Simulation summary

r²SCAN+D4 gives W$_3$MoSe$_4$S$_4$ (P$\bar{6}$m2, No. 187) an atomic volume of 19.5 Å³ per atom.

r²SCAN+rVV10 gives Ca$_2$Sn$_3$Te$_5$ (I4/mmm, No. 139) an E$_{form}$ of -0.92 eV per atom.

r²SCAN gives SrIn$_6$Bi (P4/mmm, No. 123) an atomic volume of 28.3 Å³ per atom.

r²SCAN predicts that K$_2$AlHF$_4$ (P4/mmm, No. 123) has a mass density of 2.42 g/cm3, a ΔE vs. competing phases of 18 meV atom⁻¹ and a cohesive energy per atom of 4.27 eV per atom.

As measured, NaInO2 (layered structure) has a band gap of 3.9 eV. HSE06 predicts that sodium indate (P6$_3$/mmc, No. 194) has a theoretical bandgap of 3.49 eV.

r²SCAN gives YbNiN (P4$_2$/mmc, No. 131) an atomic volume of 13.9 Å³ per atom.

r²SCAN gives TaV$_2$Os (F$\bar{4}$3m, No. 216) an atomic volume of 14.5 Å³ per atom.

r²SCAN predicts that CuGaSi$_2$As$_4$ (I$\bar{4}$, No. 82) has a theoretical bandgap of 0.66 eV.